Q: What does r2SCAN give for the (11$\bar{2}$0) surface plane of PtPd$_{2}$Au intermetallic (C2/m, #12) (8.3 Å film)?
A: The work function is 5.03 eV.

Q: What does HSE06 give for the (110) surface plane of V$_{3}$Rh$_{2}$Pt intermetallic (P4/mmm, #123) (7.6 Å film)?
A: The work function is 4.68 eV.

Task: estimate the r2SCAN+D4 result for the (110) surface plane of AgIn$_{4}$ intermetallic (I4/mmm, #139) (9.3 Å film).
Answer: work function 4.07 eV

Task: estimate the PBEsol result for an Ag atom occupying a Pb lattice site in a sheet of lead iodide PbI$_{2}$ (1 in 12).
Answer: work function 6.09 eV

Task: estimate the PBEsol result for the (100) surface of Ti3Sn (I4/mmm) (4.0 Å film).
Answer: work function 3.91 eV

Task: estimate the optB88-vdW result for the (001) surface plane of Hf$_{5}$Ru$_{6}$Sn intermetallic (Immm, #71) (20.4 Å film).
Answer: work function 4.78 eV

Task: estimate the HSE06 result for a (0001) film of Cu$_{2}$Sn$_{3}$ intermetallic (about 13 Å thick, with In for the outermost Sn).
Answer: work function 4.00 eV

Task: estimate the PBEsol result for the (110) surface plane of ScZrPtPd intermetallic (F$\bar{4}$3m, #216) (9.3 Å film).
Answer: work function 3.68 eV

Task: estimate the r2SCAN result for the (110) surface plane of Pt$_{4}$AuCu intermetallic (P4/mmm, #123) (7.8 Å film).
Answer: work function 5.49 eV

Q: What does HSEsol give for the (11$\bar{2}$0) surface plane of Ni$_{2}$AgIn$_{2}$ intermetallic (P3m1, #156) (8.6 Å film)?
A: The work function is 4.38 eV.

Q: What does PBEsol give for the (010) surface plane of C54 TiGe$_{2}$ (8.5 Å film)?
A: The work function is 4.49 eV.

Q: What does r2SCAN give for the (010) surface plane of IrNi$_{5}$Zn$_{6}$ intermetallic (Cmmm, #65) (12.2 Å film)?
A: The work function is 4.76 eV.